Task: estimate the PBEsol result for the (101) CoIrTa4 surface [P4/mcc] (5.9 Å slab).
Answer: work function 4.39 eV

Q: What does r2SCAN+SOC give for the (010) MoPt2-type Pt2W surface (9.9 Å slab)?
A: The work function is 5.10 eV.

Q: What does r2SCAN+rVV10 give for a 2D slab of NiFeSe4 [C2/m] (2L)?
A: The work function is 5.30 eV.

Task: estimate the AM05 result for the (100) surface of CaMgGa3 [I-4m2] (4.2 Å film).
Answer: work function 2.87 eV

Q: What does HSE06 give for the (100) surface of Rh2Ge [Pnma] (10.8 Å film)?
A: The work function is 4.57 eV.

Task: estimate the r2SCAN result for the (110) MoTi2Mg surface [P4/mmm] (4.5 Å slab).
Answer: work function 4.11 eV

Task: estimate the HSE06 result for the (001) surface of ScGe2 [Cmcm] (3.8 Å film).
Answer: work function 3.73 eV

Task: estimate the PBEsol result for the (110) Cu3Ni7 surface [C2/m] (10.1 Å slab).
Answer: work function 4.87 eV

Q: What does v2-sregTM give for the (0001) surface of Co3Ga4 [R-3m] (12.8 Å film)?
A: The work function is 4.74 eV.

Task: estimate the HSE06 result for a (110) film of ZrCu2In (about 9 Å thick, with Ag for the outermost Cu) (remark: doubtful: this k-mesh is coarse for a metal).
Answer: work function 4.70 eV

Q: What does HSE06 give for the (0001) W3V4Ti2 surface [P-3m1] (8.0 Å slab)?
A: The work function is 4.28 eV.

Task: estimate the HSE06 result for the (10-10) Ag6LaSr2 surface [P6/mmm] (7.1 Å slab).
Answer: work function 3.22 eV

Task: estimate the r2SCAN result for the (110) Cu4NiRh surface [P4/mmm] (3.6 Å slab) (remark: doubtful).
Answer: work function 4.77 eV

Q: What does r2SCAN give for the (110) Mo9W surface [P4/mmm] (8.9 Å slab)?
A: The work function is 4.63 eV.

Q: What does HSE06 give for the (001) NbHf2C3 surface [I4/mmm] (20.4 Å slab)?
A: The work function is 3.50 eV.

Task: estimate the r2SCAN+SOC result for the (001) InPtSr surface [P213] (10.5 Å slab).
Answer: work function 3.57 eV

Q: What does HSE06 give for the (100) Ti4Zr surface [I4/m] (13.1 Å slab)?
A: The work function is 3.59 eV.

Q: What does PBEsol give for the (100) Zn2IrMg surface [I-4m2] (5.6 Å slab)?
A: The work function is 4.28 eV.

Q: What does r2SCAN+rVV10 give for the (110) surface of Fe2CoGe [F-43m] (6.0 Å film)?
A: The work function is 4.70 eV.

Task: estimate the HSE06 result for the (100) surface of Ca2IrPdZn [Imm2] (8.3 Å film).
Answer: work function 3.08 eV

Task: estimate the PBEsol result for a (001)-oriented slab of AgMgBa (ca. 9 Å thick, in the ordered crystal's own setting, outermost Ba sites occupied by Ca).
Answer: work function 2.87 eV

Q: What does r2SCAN give for the (100) GaNi2La2 surface [P4/mbm] (3.6 Å slab)?
A: The work function is 2.35 eV.

Task: estimate the PBEsol result for the (10-11) Zn7Hf6 surface [R-3m] (13.3 Å slab).
Answer: work function 3.80 eV

Task: estimate the TM result for the (110) InAgAuY surface [F-43m] (7.3 Å slab).
Answer: work function 3.89 eV

Q: What does HSE06 give for the (11-20) AlCoRh2 surface [P3m1] (5.4 Å slab)?
A: The work function is 4.46 eV.

Task: estimate the PBEsol result for the (100) NiLa3 surface [Pnma] (10.5 Å slab).
Answer: work function 3.03 eV

Q: What does HSE06 give for the (010) Y6C2NTe3 surface [C2/m] (11.3 Å slab)?
A: The work function is 3.12 eV.

Task: estimate the PBEsol result for the (110) surface of LuZn2 [Imma] (5.5 Å film).
Answer: work function 3.59 eV

Task: estimate the r2SCAN result for the (110) Ir3Se2Te4 surface [C2/m] (7.7 Å slab).
Answer: work function 5.17 eV

Q: What does SCAN+rVV10 give for the (001) AuAsTe surface [C2/m] (13.1 Å slab)?
A: The work function is 4.72 eV.

Q: What does HSE06 give for the (110) Co7Rh3 surface [Amm2] (5.8 Å slab)?
A: The work function is 4.38 eV.

Q: What does HSE06 give for the (010) Pd5V surface [Cmmm] (17.1 Å slab) (remark: doubtful)?
A: The work function is 4.84 eV.